| formula | symmetry | functional | refractive index extrapolated to infinite wavelength | electronic dielectric constant | optical constant n at 589 nm | double refraction at long wavelengths | birefringence at 589 nm | Vd |
|---|---|---|---|---|---|---|---|---|
| triclinic C18H13Cl2NO2 | P-1 | r²SCAN+rVV10 shifted to the HSE06 gap | 1.84 | 3.38 | 1.91 | 0.376 | 0.449 | 14 |